Simulation summary

Compound & Space group & Case & Functional & Result \\
\hline
Y2C & R-3m & at 3 GPa & DFT (PBEsol) & resistivity times mean free path, ρλ (in the basal plane) 13.59 10⁻¹⁶ Ω m² \\
Ta & Im-3m & +0.5% biaxial strain in the (001) plane & r2SCAN meta-GGA & resistivity times mean free path, ρλ (in the basal plane) 4.398 10⁻¹⁶ Ω m²; resistivity times mean free path, ρλ (along c) 4.259 10⁻¹⁶ Ω m²; energy relative to the unstrained cell 0.766 meV/atom; mean in-plane stress, positive in tension 1.300 GPa \\
hexagonal PtNb & P6_3/mmc, no. 194 & - & DFT (PBEsol) & resistivity times mean free path, ρλ (in the basal plane) 8.009 10⁻¹⁶ Ω m²; resistivity times mean free path, ρλ (along c) 9.806 10⁻¹⁶ Ω m² \\
L12 Pt3Sn & Pm-3m & +1% biaxial strain in the (001) plane & r2SCAN meta-GGA & resistivity times mean free path, ρλ (in the basal plane) 40.92 10⁻¹⁶ Ω m²; resistivity times mean free path, ρλ (along c) 27.62 10⁻¹⁶ Ω m²; energy relative to the unstrained cell 2.456 meV/atom; mean in-plane stress, positive in tension 2.293 GPa \\
beta-Sn & I4_1/amd, no. 141 & (001) biaxial strain, ε = -1.6% & DFT (PBEsol) & resistivity times mean free path, ρλ (in the basal plane) 7.989 10⁻¹⁶ Ω m²; resistivity times mean free path, ρλ (along c) 9.233 10⁻¹⁶ Ω m²; energy relative to the unstrained cell 5.663 meV/atom; mean in-plane stress, positive in tension -2.297 GPa \\
AlB2-type NbB2 & P6/mmm & at 2 GPa & DFT (PBEsol) & resistivity times mean free path, ρλ (in the basal plane) 6.170 10⁻¹⁶ Ω m²; resistivity times mean free path, ρλ (along c) 5.718 10⁻¹⁶ Ω m² \\
tetragonal RuTiGe & P4/nmm, no. 129 & - & DFT (PBEsol) & resistivity times mean free path, ρλ (in the basal plane) 19.20 10⁻¹⁶ Ω m²; resistivity times mean free path, ρλ (along c) 23.90 10⁻¹⁶ Ω m²; Poisson's ratio (Hill average) 0.348; longitudinal speed of sound in a polycrystal 5.220 km/s; transverse speed of sound in a polycrystal 2.517 km/s; elastic Debye temperature 336.2 K \\
α-Ti & P63/mmc & - & DFT (PBE) & resistivity times mean free path, ρλ (in the basal plane) 12.78 10⁻¹⁶ Ω m²; resistivity times mean free path, ρλ (along c) 10.11 10⁻¹⁶ Ω m² \\